{"compound": "monoclinic Sr8MgV3O16", "space_group": "C2/m", "method": "r2SCAN+U", "calculated density [g/cm3]": 5.07, "energy relative to competing phases [meV/atom]": 39}
{"compound": "monoclinic La17GdCu6O36", "space_group": "Cm", "method": "r2SCAN+U", "calculated density [g/cm3]": 6.51, "energy relative to competing phases [meV/atom]": 11}
{"compound": "cubic Mg3NiO4", "space_group": "Pm-3m", "method": "r2SCAN+U", "calculated density [g/cm3]": 4.38, "energy relative to competing phases [meV/atom]": -5}
{"compound": "tetragonal LaRuSi", "space_group": "P4/nmm", "method": "r²SCAN", "calculated density [g/cm3]": 6.88, "energy relative to competing phases [meV/atom]": -32, "E_coh [eV atom⁻¹]": 5.81, "density of states at the Fermi energy [per eV per atom]": 0.73}
{"compound": "CsRbPtGe2", "space_group": "P-1", "method": "r2SCAN+rVV10", "calculated density [g/cm3]": 6.07, "energy relative to competing phases [meV/atom]": 105, "E_coh [eV atom⁻¹]": 3.45, "density of states at the Fermi energy [per eV per atom]": 0.55}
{"compound": "beta-FeB", "method": "r²SCAN", "calculated density [g/cm3]": 6.81, "energy relative to competing phases [meV/atom]": 19, "E_coh [eV atom⁻¹]": 5.66, "density of states at the Fermi energy [per eV per atom]": 0.42, "experimental value": "density = 6.75 g/cm³"}
{"compound": "hexagonal LaPdSe", "space_group": "P63/mmc", "method": "GGA-PBEsol", "calculated density [g/cm3]": 8.24, "energy relative to competing phases [meV/atom]": 201, "density of states at the Fermi energy [per eV per atom]": 0.49}
{"compound": "tetragonal NaAlC", "space_group": "P4/nmm", "method": "r²SCAN", "calculated density [g/cm3]": 2.60, "energy relative to competing phases [meV/atom]": 186, "E_coh [eV atom⁻¹]": 4.04}
{"compound": "orthorhombic La4O5(O2)", "space_group": "Iba2", "method": "r²SCAN", "calculated density [g/cm3]": 5.87, "E_coh [eV atom⁻¹]": 6.56}
{"compound": "Th3HfO8", "space_group": "Pm-3m", "method": "r²SCAN", "calculated density [g/cm3]": 10.16, "energy relative to competing phases [meV/atom]": 109, "E_coh [eV atom⁻¹]": 7.89}
{"compound": "orthorhombic Al3SbP2", "space_group": "Cmc21", "method": "r2SCAN+rVV10", "calculated density [g/cm3]": 3.19, "energy relative to competing phases [meV/atom]": 35, "E_coh [eV atom⁻¹]": 4.05}
{"compound": "rhombohedral Mg2SnO4", "space_group": "R-3m", "system": "no spin", "method": "r2SCAN+rVV10", "calculated density [g/cm3]": 4.88, "E_coh [eV atom⁻¹]": 5.00, "experimental value": "Mg2SnO4 (Fd-3m): density = 4.74 g/cm³"}
{"compound": "Rb3Y6Ni4Bi5Se2", "space_group": "R3m", "method": "r²SCAN", "calculated density [g/cm3]": 5.95, "energy relative to competing phases [meV/atom]": 74, "E_coh [eV atom⁻¹]": 4.05, "density of states at the Fermi energy [per eV per atom]": 0.17}
{"compound": "trigonal MgAl2Ge4As2Te2", "space_group": "P-3m1", "method": "r2SCAN+rVV10", "calculated density [g/cm3]": 4.71, "energy relative to competing phases [meV/atom]": 53, "E_coh [eV atom⁻¹]": 3.71, "density of states at the Fermi energy [per eV per atom]": 0.09}
{"compound": "ScNbFeAl3", "space_group": "Cm", "method": "r²SCAN", "calculated density [g/cm3]": 4.75, "energy relative to competing phases [meV/atom]": 25, "E_coh [eV atom⁻¹]": 4.73, "density of states at the Fermi energy [per eV per atom]": 0.47}
{"compound": "trigonal TaCo8", "space_group": "P-31m", "method": "r²SCAN", "calculated density [g/cm3]": 10.36, "energy relative to competing phases [meV/atom]": 96, "E_coh [eV atom⁻¹]": 5.00, "density of states at the Fermi energy [per eV per atom]": 0.78}